First-principles data

r2SCAN gives ZnInGa5 [P4/mmm] an ε2 at 3 eV excluding the intraband (Drude) term of 9.0 and an ε2 at 5 eV excluding the intraband (Drude) term of 1.5.
r2SCAN gives Mg2MnReN4 [I-42m] a magnitude of ms(Mn) with SOC of 3.65 μ_B, a magnitude of ms(Re) with SOC of 0.18 μ_B and a net spin moment with SOC of 4.03 μB per formula unit.
HSE06 gives Sr3CaBr8 [R-3m] a calculated band-gap energy of 5.47 eV.
r2SCAN predicts that Ti6MnRh5 [Cmmm] has a nearest-neighbour bond length d(Ti–Mn) of 2.61 Å and a nearest-neighbour bond length d(Ti–Rh) of 2.63 Å.
r2SCAN predicts that CaAl2SiO6 [Cc] has an occupation n_3p per Al atom of 0.7, an Al 3p-band center vs. VBM (occupied states) of -3.42 eV, an occupation n_3p per Si atom of 0.9, a Si 3p-band center vs. VBM (occupied states) of -5.21 eV, an occupation n_2p per O atom of 5.2 and an O 2p-band center vs. VBM (occupied states) of -2.57 eV.
r2SCAN gives K3Ag2PdF9 [P-3m1] a m* of holes parallel to the (001) plane of 0.66 m_e and a m*h,∥c of 0.40 m_e.
r2SCAN predicts that La2Y [R-3m] has a ρλ along the worst axis of 18.7 ×10⁻¹⁶ Ω m² and a current spin polarization of 20 %.
r2SCAN predicts that TiMn6Si6 [P6/mmm] has an occupation n_3d per Ti atom of 3.0, an occupied Ti 3d band centre relative to EF of -2.12 eV, an occupation n_3d per Mn atom of 6.0, an occupied Mn 3d band centre relative to EF of -2.30 eV, an occupation n_3p per Si atom of 2.9 and an occupied Si 3p band centre relative to EF of -4.05 eV.